DFT results

crystal & space group & functional & remark & energy of mixing from LaRu3Ge2 and LaRu3Si2 in the P6/mmm structure [meV/atom] \\
\hline
GeLaRu₃Si & No. 194 & optB88-vdW & doubtful: it includes the strain energy of another functional's geometry & 9.971 \\